First-principles data

H2KLiTe2 [Pm], +1.6% uniaxial strain along [001], other dimensions held
functional: HSE06@PBE
computed minimum direct band gap: 3.127 eV

BIn3N4 [P3m1]
functional: DFT-LDA
volume: 13.0 Å^3/atom